GaN(10-10), with one NH2 on each top Ga and one H on each top N, etch step *Ga + *NH2 + HF(g) + H2O(g) → *Ga-F + H2O(g) + NH3(g) (HF turning NH2 into NH3, with H2O as the proton's relay), 0.99 nm² cell by HSE06-D3(BJ)//r²SCAN+rVV10 (remark: not checked against measurements; a better way to the gas may need less) -> total desorption energy of the two gaseous products 0.47 eV
α-cristobalite SiO₂(101) with 4.9 NH₂ per nm², etch step (*O)SiF3 + HF(g) + NH3(g) → *OH + NH3(g) + SiF4(g) (HF breaking the last Si-O back bond, with NH3 as the proton's relay; once the site has reacted with 2 HF), periodic slab with a lateral area of 1.63 nm² by HSE06-D3(BJ)//r²SCAN+rVV10 (remark: not checked against measurements; a better way to the gas may need less; the surface is metastable, as it has a lower form) -> total desorption energy of the two gaseous products 1.19 eV